monoclinic hafnium dioxide, defect pair of substitutional Mg on the Hf site and an O-site vacancy, on the O site with 3 Hf neighbours at a mean 2.08 Å, net spin 1 μB at charge -1 and 0 μB at charge -2, in a metastable form at charge -2
functional: HISS
remark: the host also self-traps holes; such values missed their lab check
vertical emission energy if radiative (hole capture at charge -2): 4.66 eV

3C-carborundum (F4̄3m), substitutional W on the Si site, net spin 0 μB at charge +2 and 1 μB at charge +1
functional: HISS
remark: such values missed their lab check
vertical emission energy if radiative (electron capture at charge +2): 1.15 eV
vertical photoionization energy (electron release from charge +1): 1.88 eV
vertical emission energy if radiative (hole capture at charge +1): 0.87 eV
vertical photoionization energy (hole release from charge +2): 1.61 eV

monoclinic zirconium oxide (P2₁/c), substitutional La on the Zr site, net spin 1 μB at charge 0 and 0 μB at charge -1
functional: r2SCAN meta-GGA
remark: the same atoms are lower as another defect; such energies were too low in their lab check
vertical emission energy if radiative (electron capture at charge 0): 2.78 eV